We ran r2SCAN on cubic TiMn2Ga (space group Fm-3m, cubic) (biaxial ε_∥ = +1.2%, (001) plane) (remark: doubtful) and found that its atomic volume is 14 A^3/atom.

We ran PBEsol on MoNb2N3 (space group Cm) and found that its lowest q = 0 optical phonon frequency ν_opt (minus sign if imaginary) is 215.6 cm-1, its λ is 0.444 and its electron mean free path at 300 K is 5.942 nm.

When tetragonal Ta2PdSb3 (space group P-4m2, tetragonal) is calculated with HSE06, the DOS within ~0.2 eV of E_F is 0.521 states/eV per atom, the polycrystalline shear modulus in the Voigt-Reuss-Hill approximation is 60.68 GPa, the Young's modulus (Voigt–Reuss–Hill average) is 160.0 GPa, the single-crystal elastic constant C11 is 188.6 GPa, the single-crystal elastic constant C12 is 130.3 GPa and the single-crystal elastic constant C13 is 110.3 GPa.

When rhombohedral LiBiS2 (space group R-3m, rhombohedral) (under biaxial strain of +1.5% in the (0001) plane, other dimensions fixed) is calculated with GW (G0W0 from PBE), the theoretical min. direct gap is 1.943 eV.

When CSe (space group Pnma) is calculated with r²SCAN+D3(BJ) (remark: doubtful), the lattice parameter b is 6.562 angstrom and the cell parameter along the c axis is 4.132 angstrom.

We ran r2SCAN on cubic Co2AlSi (space group Fm-3m, cubic) (under biaxial strain of +1.6% in the (110) plane, other dimensions fixed) and found that its lowest q = 0 optical phonon frequency ν_opt (minus sign if imaginary) is 230.1 cm-1.

We ran BLYP on orthorhombic Ti2WGe2Si4 (space group C222, orthorhombic) and found that its DOS within ~0.2 eV of E_F is 0.293 states/eV per atom.

When cubic ScMoV4 (space group F-43m, cubic) (using the ScMoCr4 cell parameters) is calculated with HISS, the theoretical E_g is 0.0 eV.